Computed values

Crystal & Symmetry & Case & Functional & Result \\
\hline
alpha-Zr & P63/mmc & +2.4% uniaxial strain along [11-20], other dimensions held & DFT-PBEsol & ⟨d$_{NN}$⟩ 3.157 Å; smallest first-neighbour distance of zirconium 3.157 Å; distance from zirconium to the furthest atom in its first coordination sphere 3.258 Å \\
LuS & Fm-3m & on the lattice of LaS & DFT-PBEsol & ⟨d$_{NN}$⟩ 2.903 Å; mean bond length between the Lu site and its 6 nearest neighbours 2.903 Å \\
tetragonal Ti$_2$Ag & I4/mmm & on the lattice of Zr2Ag & DFT-PBEsol & ⟨d$_{NN}$⟩ 2.968 Å; mean bond length between the Ti site and its 12 nearest neighbours 3.066 Å \\
trigonal Ga$_2$AlN$_3$ & P3m1 & +2% biaxial strain in the (0001) plane, other dimensions held & DFT-PBEsol & ⟨d$_{NN}$⟩ 1.939 Å; smallest first-neighbour distance of aluminum 1.901 Å; distance from aluminum to the furthest atom in its first coordination sphere 1.945 Å \\
trigonal magnesium germanium nitride (MgGeN$_2$) & P3m1 & +1.6% biaxial strain in the (0001) plane, other dimensions held & DFT-PBEsol & ⟨d$_{NN}$⟩ 1.890 Å; smallest first-neighbour distance of magnesium 2.008 Å; distance from magnesium to the furthest atom in its first coordination sphere 2.167 Å \\
rhombohedral ScAlN$_2$ & R3m & on the lattice of GaAlN2 & DFT-PBEsol & ⟨d$_{NN}$⟩ 1.870 Å; mean bond length between the Sc site and its 4 nearest neighbours 1.977 Å \\
VZr2N3 & I4/mmm & on the lattice of HfZr2N3 & DFT-PBEsol & ⟨d$_{NN}$⟩ 2.185 Å; mean bond length between the V site and its 6 nearest neighbours 2.255 Å \\
trigonal Hf$_2$TiCN$_2$ & P$\bar{3}$m1 & on the lattice of Hf2ZrCN2 & DFT-PBEsol & ⟨d$_{NN}$⟩ 2.265 Å; mean bond length between the Ti site and its 6 nearest neighbours 2.229 Å \\
rhombohedral WGeC$_2$ & R3m & on the lattice of WSiC2 & DFT-r2SCAN & ⟨d$_{NN}$⟩ 1.947 Å; mean bond length between the Ge site and its 4 nearest neighbours 1.921 Å \\
trigonal BeCdSSe & P3m1 & -3.6% biaxial strain in the (0001) plane, other dimensions held & DFT-PBEsol & ⟨d$_{NN}$⟩ 2.239 Å; smallest first-neighbour distance of beryllium 2.162 Å; distance from beryllium to the furthest atom in its first coordination sphere 2.192 Å \\
trigonal TaMoN & P3m1 & on the lattice of HfMoN & DFT-PBEsol & ⟨d$_{NN}$⟩ 2.152 Å; mean bond length between the Ta site and its 3 nearest neighbours 2.165 Å \\
monoclinic OsAsS & P2$_1$/c & on the lattice of FeAsS & DFT-PBEsol & ⟨d$_{NN}$⟩ 2.214 Å; mean bond length between the Os site and its 7 nearest neighbours 2.345 Å \\
hexagonal yttrium dicarbide (YC$_2$) & P6/mmm & on the lattice of YB2 & DFT-PBEsol & ⟨d$_{NN}$⟩ 2.156 Å; mean bond length between the C site and its 3 nearest neighbours 1.891 Å \\
trigonal CaAlSiH & P3m1 & on the lattice of SrAlSiH & DFT-PBEsol & ⟨d$_{NN}$⟩ 2.122 Å; mean bond length between the Ca site and its 3 nearest neighbours 2.466 Å \\
vacancy-ordered double perovskite Rb2ZrCl6 & Fm-3m & on the lattice of Rb2TiCl6 & DFT-r2SCAN & ⟨d$_{NN}$⟩ 2.699 Å; mean bond length between the Zr site and its 6 nearest neighbours 2.462 Å \\
V3Sn & Pm-3n & on the lattice of V3Ge & DFT-PBEsol & ⟨d$_{NN}$⟩ 2.421 Å; mean bond length between the Sn site and its 12 nearest neighbours 2.629 Å \\
trigonal TaWMoAs$_3$ & P3m1 & on the lattice of TaWMoP3 & DFT-PBEsol & ⟨d$_{NN}$⟩ 2.458 Å; mean bond length between the As site and its 6 nearest neighbours 2.467 Å \\
tetragonal TaIrRh$_2$ & P4/mmm & on the lattice of TaIrCo2 & DFT-PBEsol & ⟨d$_{NN}$⟩ 2.611 Å; mean bond length between the Rh site and its 12 nearest neighbours 2.618 Å \\
ScNi2Sn & Fm-3m & on the lattice of ScPd2Sn & DFT-PBEsol & ⟨d$_{NN}$⟩ 2.813 Å; mean bond length between the Ni site and its 8 nearest neighbours 2.813 Å \\
bct indium & - & +3% uniaxial strain along [100], other dimensions held & DFT-PBEsol & ⟨d$_{NN}$⟩ 3.304 Å \\
rhombohedral AlBNP & R3m & +4.5% shear strain between [1-100] and [0001] & PBE+D3(BJ) & ⟨d$_{NN}$⟩ 1.761 Å; smallest first-neighbour distance of nitrogen 1.591 Å; distance from nitrogen to the furthest atom in its first coordination sphere 1.591 Å \\
orthorhombic PtCuAl & Imm2 & on the lattice of NiCuAl & DFT-PBEsol & ⟨d$_{NN}$⟩ 2.467 Å; mean bond length between the Pt site and its 12 nearest neighbours 2.571 Å \\
AlB2-type ScB2 & P6/mmm & +0.75% shear strain between [11-20] and [1-100] & DFT-PBEsol & ⟨d$_{NN}$⟩ 2.034 Å; smallest first-neighbour distance of scandium 2.504 Å; distance from scandium to the furthest atom in its first coordination sphere 2.512 Å \\
diamond cubic tin & - & -2.4% uniaxial strain along [110], other dimensions held & DFT-r2SCAN & ⟨d$_{NN}$⟩ 2.814 Å; smallest first-neighbour distance of tin 2.814 Å; distance from tin to the furthest atom in its first coordination sphere 2.829 Å \\